Simulation summary

Calculations on an O vacancy near the interface of amorphous ZrO2 on amorphous Al2O3 (0.9 Å into the amorphous Al2O3 from interface 1) with r²SCAN (remark: one site in one model; includes a wider rearrangement of the stack; a lower structure may be missing; the same calculation in HSE06 missed its lab check) yield a (+2/0) charge transition level above the a-ZrO₂ VBM of 3.29 eV.